Computed values

Task: estimate the r2SCAN result for Mg6RhSb2 (P-62m, #189).
Answer: E_f -0.38 eV atom⁻¹

Task: estimate the r2SCAN result for Cr2GeSe4 (Pnma, #62).
Answer: E_f -0.55 eV atom⁻¹

Q: What does r2SCAN+U give for NaTl2TiF6 (I4/mmm, #139)?
A: The DOS effective mass md* of the conduction band is 0.35 m0, the NC (300 K) is 5.3e+18 cm⁻³, the energy separation to the next conduction band of the same spin is 0.24 eV, the separation between the spin-up and spin-down conduction band minima is 0.08 eV, the hole effective mass mh* is 21 m0 and the hole density-of-states effective mass is 14 m0.

Task: estimate the r2SCAN result for Pd3AgTe (P2_1/m, #11).
Answer: ρλ along the worst axis 36.9 ×10⁻¹⁶ Ω m²